Calculated properties

r²SCAN+U run on K2Ag2V2O7 in C2/m finished: heat of formation = -1.89 eV/atom
r2SCAN run on LiMn2SbO6 in P312 finished: heat of formation = -1.93 eV/atom
r2SCAN run on BaTl in Pm-3m finished: heat of formation = -0.53 eV/atom
PBE run on Mg2MoO4Cl2 in Amm2 finished: heat of formation = -2.16 eV/atom
PBE run on CsPtTl in F-43m finished: heat of formation = 0.02 eV/atom
r2SCAN run on KCoPt3O8 in Cm, no spin finished: heat of formation = -0.95 eV/atom
r²SCAN+rVV10 run on K2PdS6 in P4_2/m finished: heat of formation = -0.65 eV/atom
r2SCAN run on NaCaYF6 in P312 finished: heat of formation = -3.98 eV/atom
r2SCAN run on LaBe2H7 in P2_1/m finished: heat of formation = -0.34 eV/atom
PBE run on LaBi in Fm-3m finished: heat of formation = -1.07 eV/atom [observed: formation enthalpy = -53 kcal/mol, or -1.15 eV/atom (NaCl type)]
r2SCAN run on Y2ZnGe in Pmc21 finished: heat of formation = -0.74 eV/atom
r²SCAN+U run on Ra2CoPoO6 in Fm-3m finished: heat of formation = -1.92 eV/atom
r²SCAN+rVV10 run on CuMgNi3O5 in C2/m finished: heat of formation = -1.46 eV/atom
r²SCAN+rVV10 run on Ca3Cu2Pb2As4 in P-3m1 finished: heat of formation = -0.81 eV/atom
r²SCAN+U run on LiCdCrF6 in P-31c finished: heat of formation = -2.92 eV/atom
r²SCAN+rVV10 run on β-KTe finished: heat of formation = -1.00 eV/atom
r²SCAN+rVV10 run on Rb2PdSb2 in Cmcm finished: heat of formation = -0.57 eV/atom
r2SCAN run on LiSr5Si2Bi in Imm2 finished: heat of formation = -0.57 eV/atom
r²SCAN+rVV10 run on ZnP2O6 in Cc finished: heat of formation = -2.23 eV/atom [observed: ZnP2O6 (phase not stated): formation enthalpy = -497.9 kcal/mol (single crystal, 298.15 K)]
r2SCAN run on CaAc2S4 in I-42d finished: heat of formation = -2.49 eV/atom
PBE run on SnS in P4/nmm finished: heat of formation = -0.33 eV/atom [observed: SnS (herzenbergite, Pnma): formation enthalpy = -24 kcal/mol]
r2SCAN run on CsAgBr3 in Pm-3m finished: heat of formation = -1.10 eV/atom
r²SCAN+rVV10 run on NiF3 in R-3 finished: heat of formation = -1.99 eV/atom
r2SCAN run on NaSbTeO6 in R3 finished: heat of formation = -1.42 eV/atom